Computed values

Q: What does rigid-ion Morse (force field) give for the (100) surface plane of tetragonal SnSiO4 [P-421m] (6.7 Å slab)?
A: The surface energy is 1.56 J/m².

Q: What does DFT-LDA give for the (100) surface of orthorhombic PtSi [Pnma] (11.2 Å film) (remark: doubtful: it includes the strain energy of another functional's geometry)?
A: The surface energy is 1.85 J/m².

Task: estimate the PBE+D3 result for the (100) surface plane of tetragonal barium plumbate (6.0 Å slab) (remark: doubtful: it includes the strain energy of another functional's geometry).
Answer: surface energy 0.87 J/m²

Task: estimate the r2SCAN+D4 result for the (11-20) surface plane of rhombohedral InAlN2 [R-3m] (9.2 Å slab).
Answer: surface energy 2.25 J/m²

When SiO2 (phase not stated) is measured, the mean surface energy is 0.287 J/m² (surface free energy in vacuo).
Task: estimate the DFT-LDA result for the (110) surface plane of orthorhombic silicon dioxide (SiO2) [C2221] (4.4 Å slab) (remark: doubtful: it includes the strain energy of another functional's geometry).
Answer: surface energy 0.66 J/m²

Q: What does r2SCAN meta-GGA give for the (11-20) surface plane of hexagonal molybdenum monophosphide (MoP) [P-6m2] (11.2 Å slab) (remark: doubtful: it includes the strain energy of another functional's geometry)?
A: The surface energy is 2.56 J/m².

Task: estimate the DFT (PBE) result for the (110) surface plane of orthorhombic TiSnS4 [Imma] (5.1 Å slab).
Answer: surface energy 0.24 J/m²

Q: What does DFT (PBEsol) give for the (110) surface plane of MgAgAs-type YAuPb (9.5 Å slab)?
A: The surface energy is 1.19 J/m².